First-principles data

Crystal; Case; Theory; net Bader charge of the copper atom in the ground state [e]; Bader charge on core-ionised Cu, counting the hole's positive charge [e]
clean Cu(111) surface; "surface Cu atom (bonded to 9 Cu, and to Hf of the adsorbate; 0.3 Å below the adsorbate-free surface's top heavy atom) beside intact adsorbed HfBr4, 1.14 nm⁻² coverage"; r2SCAN on r2SCAN+rVV10 geometries; -0.41; 0.05